DFT results

* Co2(CO)8 adsorbed on α-cristobalite SiO2(101) with 4.9 single silanols per nm², coverage 0.61 per nm², intact: ωB97M-V//r²SCAN+rVV10 (remark: the same calculation in r2SCAN+rVV10 missed its lab check) binding energy to the surface (negative if bound) -0.71 eV
* MeCN adsorbed on hydroxylated α-Al2O3(0001), with 15.3 bridging OH per nm², coverage 0.73 per nm², intact: RPBE-D3//r²SCAN+rVV10 (remark: not checked against measurements) binding energy to the surface (negative if bound) -0.50 eV